First-principles data

Compound & Case & Method & Remark & Mean Sb-Cl bond length [Å] & Mean Sb-N bond length [Å] & Mean Sb-Sb bond length [Å] & Shortest intermolecular d(Sb···Cl) [Å] & Shortest intermolecular d(C···H) [Å] & Nearest H–H distance between neighbouring molecules [Å] \\
\hline
solid C8H18Cl2N2Sb2 (SMILES CC(C)(C)[N]1[Sb]2([Cl])=[Sb]1([Cl])[N]2C(C)(C)C) & molecular crystal, space group P21/c, 12 formula units per primitive cell & rev-vdW-DF2 & the crystal's bond lengths may be wrong, to judge by measurements; the crystal's structure is less sure, from a coarse mesh & 2.649 & 2.048 & 3.183 & 2.96 & 2.38 & 1.97 \\